DFT results

At the Stillinger-Weber (force field) level, Cd4HgS5 (I-4m2) shows a G_VRH of 37.69 GPa, a Hill-averaged Young's modulus of 94.15 GPa, an elastic constant C11 of 115.6 GPa, an elastic constant C12 of 29.46 GPa, an elastic constant C13 of 41.86 GPa and an elastic constant C33 of 104.7 GPa.
Experimentally, Pt (Fm-3m) has a shear modulus of 61 GPa (fcc), a Young's modulus of 173 GPa (fcc), a C11 of 358 GPa (fcc), a C12 of 251 GPa (cubic, single crystal, 298 K), a C44 of 76.5 GPa (single crystal, 300 K) and a Poisson's ratio of 0.39 (298 K, annealed). At the EAM (force field) level, fcc Pt shows a G_VRH of 62.15 GPa, a Hill-averaged Young's modulus of 173.6 GPa, an elastic constant C11 of 341.9 GPa, an elastic constant C12 of 250.1 GPa, an elastic constant C44 of 76.11 GPa and a Poisson's ratio (Voigt–Reuss–Hill average) of 0.397.
According to PET-MAD-S 1.6 (machine-learned potential), TaSiC2 (P6_3mc, no. 186) has a G_VRH of 107.8 GPa, a Hill-averaged Young's modulus of 276.1 GPa, an elastic constant C11 of 363.2 GPa, an elastic constant C12 of 90.89 GPa, an elastic constant C13 of 145.6 GPa and an elastic constant C33 of 404.3 GPa.
According to EAM (force field), Fe3Co2Ni (P4/mmm) has a G_VRH of 58.98 GPa, a Hill-averaged Young's modulus of 158.2 GPa, an elastic constant C11 of 191.2 GPa, an elastic constant C12 of 153.3 GPa, an elastic constant C13 of 153.7 GPa and an elastic constant C33 of 191.9 GPa.
At the PBEsol level, BaTe2S (P-42_1m, no. 113) shows a G_VRH of 13.97 GPa, a Hill-averaged Young's modulus of 36.19 GPa, an elastic constant C11 of 37.97 GPa, an elastic constant C12 of 28.78 GPa, an elastic constant C13 of 21.49 GPa and an elastic constant C33 of 45.64 GPa.
According to MACE-MPA-0+D3(BJ) (machine-learned potential), NaLiCu2Hf4Se10 (Amm2) has a G_VRH of 20.69 GPa, a Hill-averaged Young's modulus of 53.64 GPa, a maximum zone-centre phonon frequency ω_max of the modelled cell of 220.9 cm-1, a Poisson's ratio (Voigt–Reuss–Hill average) of 0.296, a speed of sound (longitudinal, polycrystalline) of 3.171 km/s and an isotropic aggregate VS of 1.707 km/s.
According to PET-MAD-S 1.6 (machine-learned potential), Cs3RbF4 (Pm-3m) has a G_VRH of 11.95 GPa, a Hill-averaged Young's modulus of 30.94 GPa, a maximum zone-centre phonon frequency ω_max of the modelled cell of 153.8 cm-1, an energy relative to the composition-weighted average of RbF and CsF in their Fm-3m forms of 13.52 meV atom⁻¹, a Poisson's ratio (Voigt–Reuss–Hill average) of 0.295 and a speed of sound (longitudinal, polycrystalline) of 3.039 km/s.
According to PET-OMat-S (machine-learned potential), the nickel ruthenium silicide Ni3RuSi8 (Pm-3m, no. 221) has a G_VRH of 42.28 GPa, a Hill-averaged Young's modulus of 116.3 GPa, a maximum zone-centre phonon frequency ω_max of the modelled cell of 422.2 cm-1, an energy relative to the composition-weighted average of NiSi2 and RuSi2 in their Fm-3m forms of -36.51 meV atom⁻¹, a Poisson's ratio (Voigt–Reuss–Hill average) of 0.376 and a speed of sound (longitudinal, polycrystalline) of 6.484 km/s.
At the PET-OMat-S (machine-learned potential) level, intermetallic Ru2CoRh3 (P3m1, no. 156) shows a G_VRH of 146.0 GPa, a Hill-averaged Young's modulus of 364.2 GPa and a maximum zone-centre phonon frequency ω_max of the modelled cell of 246.0 cm-1.
According to MACE-MPA-0 (machine-learned potential), TiGeSi2N4O2 (P1, no. 1) has a G_VRH of 50.76 GPa, a Hill-averaged Young's modulus of 125.8 GPa, a maximum zone-centre phonon frequency ω_max of the modelled cell of 904.1 cm-1, an energy relative to the composition-weighted average of GeSiN2O and TiSiN2O in their Cm forms of 35.38 meV atom⁻¹, a Poisson's ratio (Voigt–Reuss–Hill average) of 0.239 and a speed of sound (longitudinal, polycrystalline) of 6.742 km/s.
At the MACE-MPA-0 (machine-learned potential) level, Y2Re4Si2BC (C2/m, no. 12) shows a G_VRH of 63.29 GPa, a Hill-averaged Young's modulus of 169.6 GPa, a maximum zone-centre phonon frequency ω_max of the modelled cell of 858.6 cm-1, a Poisson's ratio (Voigt–Reuss–Hill average) of 0.340, a speed of sound (longitudinal, polycrystalline) of 5.012 km/s and an isotropic aggregate VS of 2.467 km/s.
According to MACE-MPA-0 (machine-learned potential), Cd2Zn4S3Se3 (Cm, no. 8) has a G_VRH of 22.09 GPa, a Hill-averaged Young's modulus of 58.32 GPa, a maximum zone-centre phonon frequency ω_max of the modelled cell of 291.5 cm-1, a Poisson's ratio (Voigt–Reuss–Hill average) of 0.320, a speed of sound (longitudinal, polycrystalline) of 4.190 km/s and an isotropic aggregate VS of 2.155 km/s.
At the rigid-ion Morse (force field) level, MgZn3Si4O12 (C2, no. 5) shows a G_VRH of 51.85 GPa, a Hill-averaged Young's modulus of 129.7 GPa, a maximum zone-centre phonon frequency ω_max of the modelled cell of 1009 cm-1, a Poisson's ratio (Voigt–Reuss–Hill average) of 0.250, a speed of sound (longitudinal, polycrystalline) of 6.294 km/s and an isotropic aggregate VS of 3.633 km/s.
According to PBEsol, intermetallic MoPb2 (P6_422, no. 181) (remark: doubtful) has a G_VRH of 44.91 GPa, a Hill-averaged Young's modulus of 118.0 GPa, an elastic constant C11 of 149.8 GPa, an elastic constant C12 of 73.83 GPa, an elastic constant C13 of 76.01 GPa and an elastic constant C33 of 216.3 GPa.
According to SevenNet-0 (machine-learned potential), the sodium lithium hafnium oxide NaLi7HfO6 (P1, no. 1) has a G_VRH of 41.69 GPa, a Hill-averaged Young's modulus of 105.0 GPa, a maximum zone-centre phonon frequency ω_max of the modelled cell of 648.1 cm-1, an energy relative to the composition-weighted average of Li8HfO6 and Na8HfO6 in their R-3 forms of 29.94 meV atom⁻¹, a Poisson's ratio (Voigt–Reuss–Hill average) of 0.259 and a speed of sound (longitudinal, polycrystalline) of 5.714 km/s.
According to rigid-ion Morse (force field), SnGe2O6 (C2) has a G_VRH of 13.26 GPa, a Hill-averaged Young's modulus of 25.59 GPa, a maximum zone-centre phonon frequency ω_max of the modelled cell of 1013 cm-1, a Poisson's ratio (Voigt–Reuss–Hill average) of -0.035, a speed of sound (longitudinal, polycrystalline) of 2.655 km/s and an isotropic aggregate VS of 1.909 km/s.
At the MACE-MPA-0 (machine-learned potential) level, NaBiZr2O6 (C2/m) shows a G_VRH of 30.57 GPa, a Hill-averaged Young's modulus of 77.30 GPa, a maximum zone-centre phonon frequency ω_max of the modelled cell of 752.2 cm-1, a Poisson's ratio (Voigt–Reuss–Hill average) of 0.264, a speed of sound (longitudinal, polycrystalline) of 4.476 km/s and an isotropic aggregate VS of 2.534 km/s.
According to PBEsol, Al3GaAs3Sb (Pm, no. 6) has a G_VRH of 36.95 GPa, a Hill-averaged Young's modulus of 93.43 GPa, a maximum zone-centre phonon frequency ω_max of the modelled cell of 363.1 cm-1, an energy relative to the composition-weighted average of Al4As3Sb and Ga4As3Sb in their Pmm2 forms of 2.651 meV atom⁻¹, a Poisson's ratio (Voigt–Reuss–Hill average) of 0.264 and an empirical Vickers hardness estimate of 5.579 GPa.
According to PET-MAD-S 1.6 (machine-learned potential), intermetallic CaZnCu4 (Cmmm, no. 65) has a G_VRH of 41.13 GPa, a Hill-averaged Young's modulus of 106.9 GPa, a maximum zone-centre phonon frequency ω_max of the modelled cell of 247.4 cm-1, an energy relative to the composition-weighted average of CaZn5 and CaCu5 in their P6/mmm forms of -23.90 meV atom⁻¹, a Poisson's ratio (Voigt–Reuss–Hill average) of 0.299 and a speed of sound (longitudinal, polycrystalline) of 4.670 km/s.
According to PET-OMat-S (machine-learned potential), intermetallic Ag4LiZn3 (Im-3m, no. 229) has a G_VRH of 21.25 GPa, a Hill-averaged Young's modulus of 58.38 GPa, a maximum zone-centre phonon frequency ω_max of the modelled cell of 324.5 cm-1, an energy relative to the composition-weighted average of AgZn and AgLi in their Pm-3m forms of -36.46 meV atom⁻¹ and a Poisson's ratio (Voigt–Reuss–Hill average) of 0.373.
At the SevenNet-l3i5 (machine-learned potential) level, Li2BiSbO6 (R3) shows a G_VRH of 21.11 GPa, a Hill-averaged Young's modulus of 57.35 GPa, a maximum zone-centre phonon frequency ω_max of the modelled cell of 594.0 cm-1, an energy relative to the composition-weighted average of LiBiO3 and LiSbO3 in their R-3 forms of 7.995 meV atom⁻¹, a Poisson's ratio (Voigt–Reuss–Hill average) of 0.358 and a speed of sound (longitudinal, polycrystalline) of 4.033 km/s.
At the MACE-MPA-0 (machine-learned potential) level, TaMoGe2Si2 (I4_1md, no. 109) shows a G_VRH of 128.1 GPa, a Hill-averaged Young's modulus of 310.6 GPa, a maximum zone-centre phonon frequency ω_max of the modelled cell of 297.3 cm-1 and an energy relative to the composition-weighted average of TaGeSi and MoGeSi in their I4mm forms of 11.90 meV atom⁻¹.
At the PET-MAD-S 1.6 (machine-learned potential) level, Cs2Pb2Cl3Br3 (Amm2, no. 38) shows a G_VRH of 8.58 GPa and a Hill-averaged Young's modulus of 22.66 GPa.
According to MEAM (force field), intermetallic Fe2CoNi (P4/mmm, no. 123) (remark: doubtful: the cell is unstable against strain in DFT) has a G_VRH of 57.40 GPa, a Hill-averaged Young's modulus of 156.9 GPa, an elastic constant C11 of 211.6 GPa, an elastic constant C12 of 191.9 GPa, an elastic constant C13 of 183.5 GPa and an elastic constant C33 of 226.6 GPa.